{"compound": "ordered In0.5Al0.5P", "space_group": "P-4m2, tetragonal", "system": "Fe-on-In substitution (FeIn)", "method": "DFT-HSE06", "nearest-neighbour Fe–P distance, charge state 0 [angstrom]": 2.39, "Δr(Fe) from the lattice site, q = 0 [angstrom]": 0.00, "nearest-neighbour Fe–P distance, charge state -1 [angstrom]": 2.42, "Δr(Fe) from the lattice site, q = -1 [angstrom]": 0.01}